DFT results

When the gas-phase dissociative ionization e⁻ + InEt2Cl → InEt2⁺ + Cl + 2 e⁻ is calculated with CCSD(T)//ωB97X-D3(BJ) (remark: not checked against measurements), the thermochemical threshold energy at 0 K is 10.05 eV.
We ran harmonic transition-state theory on r2SCAN+rVV10//rev-vdW-DF2 on the dissociation of CNH* into CN* and H* on Si-terminated hexagonal MoSi2(10-11) (remark: the same calculation in rev-vdW-DF2 missed its lab check on barriers) and found that its log10 of the forward rate constant in s⁻¹ (200 °C) is 1.3, its log10 of the forward rate constant in s⁻¹ (300 °C) is 3.4 and its log10 of the forward rate constant in s⁻¹ (400 °C) is 4.9.
When molybdenum (space group Im-3m, No. 229) (compression ∥ [100], all other σij = 0) is calculated with RPBE (remark: not checked against measurements), the ideal compressive strength (first peak of the true stress) is 36.7 GPa and the engineering compressive strain at the peak stress is 10.7 %.
When an In atom (bonded to 6 O; 3.82 Å from the defect) at an O vacancy (charge +2; the missing O was bonded to 1 In, 1 Ga and 1 Zn; nearest metals Zn at 2.4 Å, In at 2.5 Å, Ga at 2.7 Å, Zn at 3.0 Å and In at 3.2 Å) in amorphous InGaZnO4 of low density (5.53 g/cm³) is calculated with r2SCAN meta-GGA (remark: not checked against measurements; a learned potential made the glass; without the cell's charged background, about 0.2 eV higher per unit of positive charge; with the core hole its sign may differ), the initial-state In 1s binding-energy shift (relative to its element's mean in the defect-free film) is -0.17 eV and the initial-state In 1s binding-energy shift (relative to the same atom without the defect) is 0.06 eV.
We ran CCSD(T)//PBE0-D3(BJ) on the gas-phase reaction SiMe2 → SiMe + Me and found that its bond dissociation enthalpy at 298 K is 306.0 kJ/mol.
When the sublimation 1/2 Hf2(NMe2)8(s) → HfC8H24N4(g) (molecular crystal, space group C2/c, 2 formula units per primitive cell) is calculated with rev-vdW-DF2 (remark: this method missed its lab check on differences between like compounds; probably too high, as the crystal has no thermal expansion or disorder; a very soft mode may overstate the entropy and pressure), the sublimation entropy at 298 K and 1 bar is 294 J/(mol K).
When the reaction ethanedithiol → C2H5S2* + H* (by S-H scission, opening one of the surface's Si-O bonds; ethanedithiol = 1,2-ethanedithiol) on amorphous SiO2 with 4.1 OH per nm² (1.45 nm² cell) is calculated with r2SCAN+rVV10 (remark: one patch of a glass that a learned potential made; the slab has a lower form), the Bader charge of the reacting Si atom at the transition state is 3.25 e, the Bader charge of the reacting O atom at the transition state is -1.56 e, the Bader charge of the reacting S atom at the transition state is -0.51 e and the Bader charge of the reacting H atom at the transition state is 0.45 e.
We ran r2SCAN-D4//ωB97X-D3(BJ) on the CF3⁺ + C2F5 + 2e⁻ fragmentation channel of gas-phase C3F8 under electron impact (parent molecule: octafluoropropane) and found that its thermochemical threshold energy at 0 K is 12.71 eV.
We ran TASK on r2SCAN geometries on Sn-doped Ge (Fd-3m, 2.0×10²⁰ cm⁻³, 0.463 at.% substitutional Sn) (periodically repeated neutral dopants, lattice constants fixed at the undoped r2SCAN values, no SOC, L-point conduction band edge) (remark: not checked against measurements) and found that its shift of the valence band edge on doping (aligned at the host's cores) is 0.006 eV, its spectral weight kept by the valence band edge is 100 %, its share of the valence band edge on Sn is 0.7 %, its shift of the conduction band edge on doping (aligned at the host's cores) is 0.006 eV, its spectral weight kept by the conduction band edge is 100 % and its share of the conduction band edge on Sn is 0.4 %.
We ran r2SCAN meta-GGA on Sb on Si's site in CoSi2 (space group Fm-3m) and found that its relaxation volume (192-site supercell) is 10.3 Å³, its distance from the defect atom to the nearest Co atom is 2.40 Å and its Bader charge of the Sb defect atom is 0.32 e.
When the decomposition of adsorbed Al(CH3CH(CH2)CH3)F to surface-bound Al(CH3CH(CH2)CH3) and an adsorbed fluorine atom on the Al/Ir-terminated (110) surface of IrAl is calculated with RPBE//rev-vdW-DF2 (remark: this method puts whole depositions too far uphill), the reaction energy (each species adsorbed separately) is 0.65 eV.
When the etch step (*Ge)SiCl3 + Cl(g) → *Ge• + SiCl4(g) (Cl• breaking the last Si-Ge back bond, from the Si side; once the site has reacted with 2 Cl2; Ge in place of two of the site's Si neighbours) on Si(100)-(2×1), with one Cl on each dimer atom (1.18 nm² cell) is calculated with r2SCAN+rVV10 (remark: includes the strain of a crowded layer), the zero-point correction to the activation barrier (from the adsorbed state) is -0.01 eV.
When a top Zr atom (originally bonded to already come out onto the surface, 6.4 Å from its site, and has 6 F) carrying 2 NH3 on fluorinated m-ZrO2(-111) with 18.0 F/nm² (1.33 nm² cell of a rebuilt version of the surface) is calculated with r2SCAN+rVV10 (remark: includes a rearrangement of the surface; the surface has many rebuilt forms, and lower ones may exist; the surface is metastable, as it has a lower form), the Bader charge of the Zr atom is 2.80 e, the total Bader charge of the ligands is 0.27 e, the outward displacement of the Zr atom is -0.25 Å, the length of the Zr atom's shortest bond to the surface is 2.11 Å and the number of the Zr atom's remaining bonds to the surface is 3.
We ran PBE0-D3(BJ)/SMD//B3LYP-D4 with 12 explicit outer waters on the aqueous-phase ligand substitution step [Fe(H2O)6]²⁺ + NH3 ⇄ [Fe(NH3)(H2O)5]²⁺ + H2O (remark: the same calculation in ωB97M-V/SMD missed its lab check; the method's mean absolute error on like measurements is 2.2 log units) and found that its log10 of the binding constant at 25 °C is 4.3.
When a single Al adatom on Al(100) is calculated with DFT (PBEsol) (remark: the same calculation in r2SCAN+rVV10 missed its lab check on barriers), the hopping diffusion barrier in the easiest direction is 0.610 eV and the barrier for exchange with a surface atom is 0.171 eV.
When tetragonal (P42/nmc) ZrO2 with Al on 3.12% of the cation sites, Ga on 3.12% of the cation sites and compensating vacancies on 1.56% of the O sites (stress-free, one quasi-random Zr30AlGaO63 cell) is calculated with HSE06 on r2SCAN+rVV10 geometries (remark: not checked against measurements), the highest filled level relative to the polar Pca21 phase's (aligned at the anions) is -0.14 eV and the lowest empty level relative to the polar Pca21 phase's (aligned at the anions) is 0.24 eV.
When the SiON wet-etch step in which OH⁻ cleaves the Si-N bond of the model cluster Si(OSiH3)(NH2)2-NHSiH3 in water (plus 3 explicit H2O, etchant conc. 1 M, proceeding associatively) is calculated with r2SCAN-D4/SMD//B3LYP-D4 (remark: this method missed its lab check; ωB97M-V's Si-N barriers are far below those from measured etch rates), the Gibbs energy barrier at 25 °C (largest rise from the reactants or any minimum reached first) is 53.9 kJ/mol and the log10 of the Eyring rate per bond in s⁻¹ (25 °C, 1 mol/L of etchant) is 3.4.
When atomic O adsorbed on fluorinated monoclinic HfO2(001), with 7.6 bridging F per nm² (coverage 0.95 per nm²) is calculated with HSE06-D3//r2SCAN+rVV10 (remark: not checked against measurements; one of several forms of this termination; the surface is metastable, as it has a lower form), the adsorption energy (negative if bound) is -1.75 eV and the adsorption energy (against half a free O2 molecule) is 0.96 eV.
When the isolated neutral H–Ne diatomic system (lowest electronic state found, unrestricted calculation) is calculated with scalar-relativistic r2SCAN, the expectation value of S² (0.25 Å apart) is 0.75, the expectation value of S² (0.3 Å apart) is 0.75, the expectation value of S² (0.35 Å apart) is 0.75, the expectation value of S² (0.4 Å apart) is 0.75, the expectation value of S² (0.45 Å apart) is 0.75 and the expectation value of S² (0.5 Å apart) is 0.75.
When one HCl molecule in carbon-bridged OSG (SiCOH) with bridging CH2:O = 1:3 (model Si32C16O48H32) (at the bottleneck of one simulation cell, within a ring of 10 Si, 3 C and 7 O, centered 1.3 Å from the nearest atom of the unperturbed glass, shortest contact H···O 1.71 Å) is calculated with transition-state theory on r2SCAN+rVV10 (remark: not checked against measurements; the glass is a bond-switching model; the top is approximate, as no saddle converged; uncertain by an order of magnitude or more; a real film may be far more permeable), the log10 of the permeability in mol/(m s Pa) (that cell's, dilute gas, 200 °C) is -27.9 and the log10 of the permeability in mol/(m s Pa) (that cell's, dilute gas, 400 °C) is -24.2.
We ran r2SCAN with spin–orbit coupling + Boltzmann transport with a constant relaxation time on B11 ZrAg (space group P4/nmm) (r2SCAN structure) (remark: the same calculation in r2SCAN missed its lab check on Hall coefficients for a constant mean free path; a component's sign depends on the scattering that is assumed) and found that its ordinary weak-field Hall coefficient at 295 K (negative if electron-like) (field along a) is 1.01 ×10⁻¹⁰ m³/C, its ordinary weak-field Hall coefficient at 295 K (negative if electron-like) (field along c) is 1.02 ×10⁻¹⁰ m³/C and its ordinary weak-field Hall coefficient at 295 K (negative if electron-like) (averaged over directions) is 1.01 ×10⁻¹⁰ m³/C.
We ran transition-state theory on rev-vdW-DF2//r2SCAN+rVV10 on the reaction RuCp2 → C10H9Ru* + H* (by C-H scission, with further changes of bonds; RuCp2 = bis(cyclopentadienyl)ruthenium) on bare C54-TiSi2(001) slab (1.57 nm² periodic slab, gas held at 10 Pa) (remark: this method missed its lab check on sticking probabilities; a higher saddle may lie on the way; includes a rearrangement of the surface; other bonds change too; the adsorbed molecule has a nearly broken bond; the slab has a lower form) and found that its Arrhenius activation energy of the reaction from the adsorbed state (250 °C) is 0.19 eV and its log10 of the rate constant of the reaction from the adsorbed state in s⁻¹ (250 °C) is 11.3.
When chlorine in an interstitial position (Cl_{i}) in B-diniobium pentoxide (space group C2/c, No. 15) (μi = μi(pure element) for every species) is calculated with rev-vdW-DF2 with HSE06 band edges (remark: a lower state may be missing; not checked against measurements), the formation energy with Fermi level in mid gap is 2.31 eV and the most stable charge with Fermi level in mid gap is 1 e.
We ran rev-vdW-DF2//r2SCAN+rVV10 on the etch step (*Ge)2(*GeCl)SiCl + HCl(g) → (*Ge)2SiCl2 + *GeHCl (HCl breaking the Si-Ge dimer bond) on Si0.5Ge0.5(100)-(2×1), with one Cl on each dimer atom (at the Si that starts bonded to Cl at 2.04, Ge at 2.38, Ge at 2.39 and Ge at 2.46 Å, whose 2.46 Å bond breaks, 1.22 nm² cell) (remark: not checked against measurements; one random arrangement of the alloy) and found that its adsorption energy before reaction (negative if bound) is -0.16 eV and its reaction energy (from the separated reactants to the product) is -0.08 eV.